Formula, Method, Remark, Result
Al2O3–HfLu interface, DFT (r2SCAN), a learned potential made the glass, work function of the parted electrode 3.082 eV; unrelaxed work of separation 4.122 J/m²
cubic GaP(110)/tetragonal CuGaS2(110) stack, r2SCAN+rVV10 with dielectric-dependent hybrid r2SCAN band edges, this method missed its lab check, conduction offset (film less substrate) 0.19 eV
CoAl(110)/Ta-terminated Ta2B(001) interface, r2SCAN+rVV10, -, work of separation 4.59 J/m²; work of adhesion (at most twice the metal's surface energy) 4.59 J/m²; contact angle 44 degrees; spacing 2.27 Å
Ti(0001)/ScN(001) interface, r2SCAN+rVV10 with HSE06 band edges, -, electron barrier -0.58 eV
Sc3CoC4 on 4H-SiC(0001), r2SCAN with HSE06 band edges, this method failed its lab check, electron barrier 1.28 eV; hole barrier 1.86 eV
C2/m Al2O3(100) on I4/mmm Rb2HgO2(001), r2SCAN+rVV10 with HSE06 band edges, -, valence offset (film less substrate) -3.23 eV; conduction offset (film less substrate) 0.01 eV
CuAu(101) on V2C(111) (ζ-Fe2N structure), r2SCAN+rVV10, -, work of separation 2.80 J/m²; work of adhesion (at most twice the metal's surface energy) 2.80 J/m²; contact angle 7 degrees; spacing 1.66 Å
"HfO2–crystalline MoTi interface, interfacial oxygen 4.5 nm⁻²", r2SCAN with HSE06 band edges, a learned potential made the glass; doubtful, hole barrier 4.192 eV
BO1.29N0.14 on top of Si, dielectric-dependent PBE0, a learned potential made the glass; this method failed its lab check, calculated insulator gap 9.322 eV
cubic YH2(110)/orthorhombic NiGe(001), r2SCAN+rVV10, -, work of separation 1.69 J/m²; shortest distance across 2.53 Å; contact potential -2.84 eV
orthorhombic BaPd(010)/tetragonal InGaSb2(001) [zincblende (100)], r2SCAN+rVV10, this method failed a lab check: work of separation, work of separation 1.35 J/m²
cubic BAs(110)/cubic ZnS(110) stack, r2SCAN+rVV10 with HSE06 band edges, -, valence offset (film less substrate) 1.88 eV; conduction offset (film less substrate) 0.23 eV
Be5Au contact on β-Ga2O3(100), DFT (r2SCAN), -, interface energy -3.96 J/m²
rhombohedral Sb2Te3(0001)/rhombohedral Ga2O3(0001), r2SCAN+rVV10, -, work of separation 0.42 J/m²; shortest distance across 2.92 Å; interface dipole -0.88 eV
body-centered cubic Mo(110)/MAX-phase Ti2GaN(10-10), r2SCAN+rVV10, -, work of separation 2.74 J/m²; shortest distance across 2.61 Å; contact potential 0.80 eV
ScRh contact on c-BN(110), DFT (r2SCAN), -, interface energy 3.04 J/m²